Simulation summary

| Formula | Symmetry | Case | Method | Remark | Result |
|---|---|---|---|---|---|
| LiCNS | Pnma | (010) surface, 9.1 Å film | r²SCAN | - | electron affinity χ 2.13 eV |
| B2CuIr5Mg2 | P4/mbm | Pt dopant on an Ir site (Pt_Ir) (4-fold site), 1 of 20 replaced | GGA-PBEsol | doubtful | DOS within ~0.4 eV of E_F 0.478 states/eV per atom |